{"formula": "tetragonal BeHg₂PbS₄", "sg": "No. 111", "xc": "PBEsol", "remark": "doubtful: the cell and its end members may not have kept one structure", "energy of mixing from BeHg3S4 and BePb3S4 in the P-43m structure [meV/atom]": 14.17}